Simulation summary

Task: estimate the r²SCAN ΔSCF on r²SCAN+rVV10 geometries result for an N atom (bonded to 2 C and Hf, and to Mo of the surface; one of 3 alike) of intact adsorbed Hf(NEt2)4 on clean (110) surface of molybdenum (adsorbed at a surface density of 0.65 × 10¹⁴ per cm²) (remark: not checked against measurements).
Answer: core-level N 1s binding-energy shift (relative to N bonded to 2 C and Hf in gaseous Hf(NEt2)4, after adding the adsorbate-free surface's work function) 0.72 eV, initial-state part of the N 1s shift (relative to N bonded to 2 C and Hf in gaseous Hf(NEt2)4, after adding the adsorbate-free surface's work function) 2.79 eV and final-state (screening) part of the N 1s shift (relative to N bonded to 2 C and Hf in gaseous Hf(NEt2)4, after adding the adsorbate-free surface's work function) -2.07 eV

Q: What does LDA give for polar orthorhombic (Pca21) ZrO2 with Gd on 12.5% of the cation sites and compensating vacancies on 3.12% of the O sites ((001) film, +2% biaxial strain, Zr28Gd4O62 SQS cell, single domain, axis 1 = long axis, axis 3 ∥ P (fluorite reference)) (remark: not checked against measurements; a more distorted form of the stress-free polar phase is lower)?
A: The piezoelectric strain coefficient d33,f of a clamped thin film, normal to the film plane is -5.56 pm/V.

Q: What does r²SCAN give for an O atom (bonded to 3 In and 1 Ga at 1.87 to 2.32 Å) in amorphous In-Ga-Zn oxide (In:Ga:Zn = 3:2:1) (defect-free, quenched sample 7) (remark: such values missed their lab check; a learned potential made the glass)?
A: The ¹⁷O quadrupole coupling constant (C_Q) is 4.35 MHz and the asymmetry ηQ of the quadrupole coupling tensor is 0.57.

Task: estimate the r²SCAN+rVV10//rev-vdW-DF2 result for the SiH4/HfSi(210) adsorption system (Si-terminated surface, crystal axes chosen so that b < c < a) (remark: the same calculation in rev-vdW-DF2 missed its lab check).
Answer: adsorption energy (negative values indicate binding) -1.31 eV